Q: What does r2SCAN+U give for Mg14TiVO16 (Pmmm)?
A: The heat of formation is -2.93 eV atom⁻¹.

Task: estimate the r²SCAN result for MgNi7As2 (I4/mmm, #139).
Answer: mean Mg Bader volume 4.9 Å³, mean Ni Bader volume 13.0 Å³ and mean As Bader volume 15.0 Å³

Task: estimate the r²SCAN result for B2 YbRu.
Answer: Yb-5d N(EF) per eV per Yb atom 0.40, Yb-4f N(EF) per eV per Yb atom 1.53 and Ru-4d N(EF) per eV per Ru atom 0.94

Task: estimate the r2SCAN+U result for Sr4YTi5O15 (C2/m, #12).
Answer: average volume per atom 11.9 Å3/atom

Task: estimate the HSE06 result for Ba2CuZnO2Se2 (P3m1, #156).
Answer: largest magnitude of the magnetisation integrated over one Cu-centred atomic sphere 0.59 μ_B and largest magnitude of the magnetisation integrated over one O-centred atomic sphere 0.17 μ_B

Task: estimate the r²SCAN result for La6GaSi2 (Immm, #71) (remark: metallic, and in good metals electrons carry most of the heat).
Answer: B/G 1.87, longitudinal sound velocity vL 3.52 km s⁻¹, vt 1.97 km s⁻¹, average speed of sound 2.19 km s⁻¹, characteristic Debye temperature Θ 209 K and lower limit of lattice thermal conductivity 0.43 W/(m·K)

Task: estimate the r²SCAN result for AcNiSn2 (Cmcm, #63).
Answer: Sn 5s orbital occupancy per atom 1.3, occupied Sn 5s band centre relative to EF -7.67 eV, Sn 5p orbital occupancy per atom 2.8 and occupied Sn 5p band centre relative to EF -2.89 eV

Q: What does r²SCAN give for NaThCoH6 (F-43m, #216)?
A: The magnitude of the spin contribution to the cobalt magnetic moment in the presence of SOC is 1.34 μ_B.

Q: What does r²SCAN give for CaMg5Pd6 (P2/m, #10)?
A: The average Ca Bader charge is 1.29 e, the average Mg Bader charge is 1.57 e and the average Pd Bader charge is -1.52 e.

Task: estimate the r²SCAN result for YPd5As (P4/mmm).
Answer: g(EF) 0.30 per eV per atom

Q: What does r2SCAN+rVV10 give for Gd(NO3)3 (P21/c, #14)?
A: The Gd 5d orbital occupancy per atom is 1.2, the band center ε_5d − E_VBM of occupied Gd states is -4.18 eV, the Gd 4f orbital occupancy per atom is 7.1, the band center ε_4f − E_VBM of occupied Gd states is -2.65 eV, the N 2p orbital occupancy per atom is 1.8 and the band center ε_2p − E_VBM of occupied N states is -7.56 eV.

Q: What does r2SCAN+U give for PbCrF5 (C2/c, #15)?
A: The average volume per atom is 15.3 Å3/atom.

Task: estimate the r²SCAN result for Sc4CO2N (I4/mmm, #139).
Answer: heat of formation -2.45 eV atom⁻¹

Task: estimate the HSE06 result for RbZn4P3 (P4/mmm).
Answer: calculated energy gap 0.98 eV

Q: What does r2SCAN+rVV10 give for PdS2O5 (Cmcm, #63)?
A: The calculated lowest direct bandgap is 0.88 eV.

Task: estimate the r²SCAN result for Sc3Pd12Sb (P4/mmm, #123).
Answer: reflectivity (450 nm) 64 %, reflectivity (550 nm) 57 %, reflectivity (633 nm) 52 % and reflectivity (650 nm) 52 %

Q: What does HSE06 give for Cs3K2AgSb2 (R-3m, #166)?
A: The calculated energy gap is 1.76 eV.

Q: What does r²SCAN give for Ru5Ga6 (Immm)?
A: The mean Ru Bader volume is 16.9 Å³ and the mean Ga Bader volume is 12.3 Å³.

Q: What does r²SCAN give for Ta2Ga2Al (C2/c, #15)?
A: The average volume per atom is 15.8 Å3/atom.

Q: What does r2SCAN+U shifted to the HSE06 gap give for NiCo2Ti3(PO4)6 (R3, #146)?
A: The refractive index in the long-wavelength limit is 1.84, the high-frequency dielectric constant ε∞ is 3.38, the n at 589 nm is 1.89, the long-wavelength refractive-index anisotropy is 0.024, the refractive-index anisotropy at 589 nm is 0.023 and the constringence is 22.

Q: What does r2SCAN+U+rVV10 give for NiTa2F12 (P-1, #2)?
A: The electron effective mass is 24.00 m_e.

Q: What does r²SCAN give for Na5HfAs3 (P21/c, #14)?
A: The electron mass parallel to the b-axis is 2.0 m_e, the electron effective mass at 17° from c* is 24 m_e and the electron effective mass me* at 17° from a is 47 m_e.

Q: What does r²SCAN give for Ca3Sn2 (P4/mbm, #127)?
A: The mean Ca Bader volume is 18.1 Å³ and the mean Sn Bader volume is 51.6 Å³.

Task: estimate the r²SCAN result for Ni6RhPt (P4/mmm, #123).
Answer: volume-specific absorption cross-section σ_abs/V of a small sphere in H₂O (400–700 nm) 12 μm²/μm³ and volume-specific absorption cross-section σ_abs/V of a small sphere in H₂O (700–1350 nm) 3.3 μm²/μm³